First-principles data

Within r²SCAN, a neutral Nb-on-Zr antisite in orthorhombic Hf2N4NbZr (Pmm2, #25) (calculated in a cell of 32 atoms) is found to have a density of states within about 0.4 eV of the Fermi level of 0.311 states/eV per atom.